Computed values

Sr6AsN2I3 (C2/m) / r²SCAN+rVV10 / formation energy: -1.44 eV/atom
LaZn2Ga2 (I4/mmm) / DFT-r2SCAN / formation energy: -0.55 eV/atom
Tl2CrPaS4 (P2/m) / DFT-r2SCAN / formation energy: -1.10 eV/atom
C7H5F2NO (P21) / r²SCAN+rVV10 / formation energy: -0.41 eV/atom